- (101) NdRh2B2C surface (I4/mmm), Rh-terminated, with B beneath and, on the other side, Nd-terminated, with Rh beneath: r²SCAN mean surface excess energy per unit area 2.21 J m-2, directionally averaged mean tensile surface stress f 1.5 N/m
- (011) ordered W0.75Mo0.25 surface (P2/m), W-terminated, with W and W beneath and, on the other side, Mo-terminated, with W beneath: r²SCAN mean surface excess energy per unit area 3.65 J m-2, directionally averaged mean tensile surface stress f 3.3 N/m
- (001) Mn3Pd7 surface (C2/m), Mn-terminated, with Pd and Pd beneath and, on the other side, Pd-terminated, with Pd and Pd beneath: r²SCAN mean surface excess energy per unit area 1.79 J m-2, directionally averaged mean tensile surface stress f 1.1 N/m
- Cu2In2Te3S (C2), (110) surface, ending in Cu over Te and, on the other side, ending in Te over In: r2SCAN+rVV10 mean surface excess energy per unit area 0.50 J m-2, directionally averaged mean tensile surface stress f 0.3 N/m